Simulation summary

Task: estimate the transition-state theory on PBEsol with r²SCAN+rVV10's prefactor result for Ir/Ir(111), single adatom at a B-type step with alternating Ir and W edge atoms (remark: the same calculation in r2SCAN+rVV10 missed its lab check on barriers; the added element's arrangement is assumed; the prefactor is assumed, and may be tenfold off).
Answer: Γ_ex per path for step descent at 25 °C 0.89 s⁻¹, Γ_ex per path for step descent at 100 °C 290 s⁻¹, Γ_ex per path for step descent at 250 °C 210000 s⁻¹ and Γ_ex per path for step descent at 400 °C 8.1e+06 s⁻¹